DFT (r2SCAN) run on AlZn₂Zr₂ (P4/mbm) finished: states at the Fermi level per eV per atom of its element (Zr 4d) = 1.03, states at the Fermi level per eV per atom of its element (Zn 3d) = 0.019, states at the Fermi level per eV per atom of its element (Al 3p) = 0.20
r2SCAN+rVV10 run on TlK₂As (Pbcm) finished: calculated band gap = 0.00 eV
DFT (r2SCAN) run on YAsO₃ (P2₁/m) (remark: elastically unstable) finished: density = 5.60 g/cm³
r2SCAN+rVV10 run on SrBaTe₂ (P4/mmm) finished: elastic constant (C11) = 60.0 GPa, elastic constant (C12) = 33.1 GPa, elastic constant (C13) = 9.6 GPa, elastic constant (C33) = 83.6 GPa, elastic constant (C44) = 13.6 GPa, elastic constant (C66) = 36.9 GPa
DFT (r2SCAN) run on Zn₂Ni₃Ba (P6/mmm) finished: absorption of a small sphere in water (400 to 700 nm) = 20 μm²/μm³, absorption of a small sphere in water (700 to 1350 nm) = 5.1 μm²/μm³
r2SCAN+U run on Mn₃Zn₂MgO₈ (P1) finished: elastic constant (C44) = 78.1 GPa, elastic constant (C55) = 67.7 GPa, elastic constant (C66) = 53.8 GPa, elastic constant (C14) = -24.4 GPa, elastic constant (C15) = 11.3 GPa, elastic constant (C16) = -22.7 GPa
DFT (r2SCAN) run on MnNbB₄ (P6/mmm) finished: mean Bader charge (Nb) = 1.41 e, mean Bader charge (Mn) = 1.00 e, mean Bader charge (B) = -0.60 e
DFT (r2SCAN) run on Cu₁₀ScLa (Pmmm) finished: permittivity at 633 nm (ε1) = -4.8, permittivity at 633 nm (ε2) = 10
r2SCAN+U run on UYbSi₂O₇ (C2) finished: site moments (Yb) = -0.44 μB, site moments (U) = 2.04 μB
DFT (r2SCAN) run on hafnium silicon selenide (HfSiSe) (P4/nmm) finished: field gradient Vzz (Se) = -2.70 ×10²¹ V/m², field gradient's asymmetry (Se) = 0.00
DFT (r2SCAN) run on cesium permanganate (CsMnO₄) (Pnma) finished: energy above hull = 0.0 meV/atom, cohesive energy = 4.14 eV/atom, density = 3.64 g/cm³ [experiment: density = 3.597 g/cm³ (orthorhombic)]
r2SCAN+rVV10 run on BiIn₃ (I4/mmm) finished: absorption of a small sphere in water (400 to 700 nm) = 6.4 μm²/μm³, absorption of a small sphere in water (700 to 1350 nm) = 1.7 μm²/μm³
DFT (r2SCAN) run on RuSrF₅ (C2/c) finished: mean electron mass = 35.00 electron masses
r2SCAN+rVV10 run on SnCaSiS₄ (P2₁/m) finished: electron mass within layers = 0.83 m_e, electron density of states mass = 1.4 m_e, effective density of conduction states at 300 K = 4.1e+19 per cm³, distance to the next conduction band = 0.28 eV, hole mass = 0.71 m_e, hole mass within layers = 0.72 m_e
r2SCAN+rVV10 shifted to the HSE06 gap run on C₁₆H₁₄CdO₇ (P1̄) finished: refractive index at 589 nm (at 6° from b) = 1.73, refractive index at 589 nm (at 33° from a) = 1.79, refractive index at 589 nm (at 33° from c) = 2.15
DFT (r2SCAN) run on Cu₂SrO₂ (I4₁/amd) finished: elastic constant (C11) = 111 GPa, elastic constant (C12) = 40.2 GPa, elastic constant (C13) = 75.5 GPa, elastic constant (C33) = 213 GPa, elastic constant (C44) = 25.7 GPa, elastic constant (C66) = 21.5 GPa
r2SCAN+rVV10 run on K3Ce2USe6 (C2/m) finished: net moment = 0.42 μB per atom
DFT (r2SCAN) run on CaGa2Al (Cmcm) finished: permittivity at 633 nm (ε1) = 0.59, permittivity at 633 nm (ε2) = 25
hybrid DFT (HSE06) run on VMnF₅ (Immm) finished: calculated band gap = 3.61 eV
DFT (r2SCAN) run on SnInHf₆ (P4/mmm) finished: electrons per atom (filled shells, Hf 5d) = 3.1, band centre from the Fermi level (filled shells, Hf 5d) = -1.71 eV, electrons per atom (filled shells, In 5s) = 1.0, band centre from the Fermi level (filled shells, In 5s) = -6.57 eV, electrons per atom (filled shells, In 5p) = 2.5, band centre from the Fermi level (filled shells, In 5p) = -2.74 eV
hybrid DFT (HSE06) run on Cr₂KRb₃Cl₉ (P3̄m1) finished: calculated band gap = 0.55 eV
r2SCAN+U run on NpCaCsCl₆ (P3̄1c) finished: site moments (Np) = 3.70 μB
r2SCAN+rVV10 run on Sn₂CuAgTe₄ (Fmm2) finished: states at Fermi level with spin-orbit coupling = 0.19 per eV per atom
hybrid DFT (HSE06) run on K3Cu3Nb2Se8 (C2/c) finished: calculated band gap = 2.42 eV